DFT results

the Σ5 (310)[001] symmetric tilt CSL boundary in L1₂ Al₃Sc with Sc substituted by Co (solute coverage of one atom per 1.06 nm²) was studied in DFT-PBEsol (remark: not checked against measurements; the solute relaxes over 1 Å off that site), where its segregation energy from a substitutional site in bulk Al3Sc (negative if bound) (most stable site) equals -1.43 eV.